First-principles data

PBEsol run on TaNb3P4 (C2/m) finished: average P-site bond length (6 nearest neighbors) = 2.525 Å
EAM (force field) run on NiCu3Al (R3m) finished: isotropic shear modulus μ (Hill approximation) = 29.08 GPa, Young's modulus (Voigt–Reuss–Hill average) = 78.33 GPa, C11 = 136.2 GPa, C12 = 62.74 GPa, C13 = 48.44 GPa, C33 = 178.1 GPa
PET-OMat-S (machine-learned potential) run on RuNi2Si6 (I4/mmm) finished: atomic volume = 13.9 A^3/atom
PBE run on AlIn2N3 (C2/m) finished: conduction-band effective mass = 0.13 m_0
LDA run on BiInCu6 (Pmm2), +1.5% equibiaxial strain in (001) finished: atomic volume = 14.2 A^3/atom
PBE run on MnCuSb (I-4m2) finished: ρ_calc = 7.059 g cm⁻³, avg. NN distance rNN = 2.638 Å, unit cell dimension a = 4.317 Å, lattice parameter c = 6.064 Å, average Cu-site bond length (8 nearest neighbors) = 2.638 Å
RPBE run on MnP-type chromium phosphide (Pnma), -4.5% equibiaxial strain in (100) finished: computed bandgap energy = 0.00 eV
MACE-MPA-0 (machine-learned potential) run on Al2IrTa (I-4m2), +1.2% strain applied along the [110] axis finished: total energy per atom referenced to zero strain = 1.362 meV per atom, stress along the uniaxial loading direction (positive for tension) = 2.323 GPa
r²SCAN+rVV10 run on SnCdO2 (P4/nmm) finished: atomic volume = 15.9 A^3/atom
PBE run on Al2Hf (Fd-3m) finished: computed bandgap energy = 0.00 eV
PET-OMat-S (machine-learned potential) run on WVNb3C5 (R3m) finished: atomic volume = 10.8 A^3/atom
PBE run on B2NP (R3m), +1.5% equibiaxial strain in (0001) finished: strain component in the direction normal to (0001) = -0.345 %
PBE run on AlGaO3 (R3c) finished: atomic volume = 9.4 A^3/atom
MACE-MPA-0 (machine-learned potential) run on Ga2AlInAsBi3 (Cm) finished: lowest optical phonon frequency at Γ (imaginary shown as negative) = 33.26 1/cm
PBE run on SnNbS3Se (P3m1) finished: electronic density of states near the Fermi level (within about 0.2 eV) = 0.375 states/eV per atom
LDA run on NbTaTiC3 (P3m1), +1.5% equibiaxial strain in (10-10) finished: atomic volume = 10.7 A^3/atom